SiC (space group P6$_3$mc), O interstitial at the Si-core 90° basal Shockley partial dislocation, 4H polytype, Burgers vector 1/3⟨1-100⟩, line along ⟨11-20⟩, glide plane (0001), core structure: glide set, with the double-period reconstruction, one defect per 12.3 Å of line
functional: r2SCAN
remark: this method missed its lab check in Si
defect–dislocation binding energy for q = 0, positive for attraction: 3.45 eV